DFT results

We ran MGGAC on C_{N} (site 1 of 7) in Ga2Al5N7 (space group R3m, rhombohedral) (doped with 4.76% carbon) (remark: doubtful: the moment doesn't fit the electron count, so bands are partly filled on this k-mesh) and found that its net spin moment of the cell is 1.202 μB and its largest spin moment on one atom is 0.303 μB.
We ran HSE06 on La_{U} (12-fold site) in U2Cu2As3O (space group P4/nmm, tetragonal) (doped with 25% lanthanum) and found that its net spin moment of the cell is 6.185 μB and its largest spin moment on one atom is 1.935 μB.
When V_{Si}^× in Na2MnSiSe4 (space group P-4, tetragonal) (periodic cell with 32 atoms) is calculated with r2SCAN+rVV10, the net spin moment of the cell is 0.000 μB and the largest spin moment on one atom is 3.885 μB.
We ran PBEsol on V_{In}^× (site 4 of 4) in In2GaP2As (space group Cm, monoclinic) (periodic cell with 36 atoms) (remark: doubtful) and found that its net spin moment of the cell is 0.333 μB and its largest spin moment on one atom is 0.102 μB.